Formula & Case & Method & Remark & O-Zr bond length (min) [Å] & Distance from O to its farthest bonded Zr neighbor [Å] & Surface–adsorbate O–Hf bond length [Å] \\
\hline
OH-terminated m-ZrO$_{2}$(001) (7.5 bridging OH nm⁻²) & surface O atom (bonded to 2 Zr, and to Hf of the adsorbate; 0.1 Å below the adsorbate-free surface's top heavy atom; one of 2 alike) beside the adsorbed product of the step O-H* + O-Hf(NEtMe)3* → (O)2Hf(NEtMe)2* + HNEtMe (earlier: Hf(NEtMe)4 binds at O-H and loses NEtMe as HNEtMe), coverage = 0.93/nm2 & r²SCAN+rVV10 & the product may have lower forms & 2.06 & 2.16 & 2.04 \\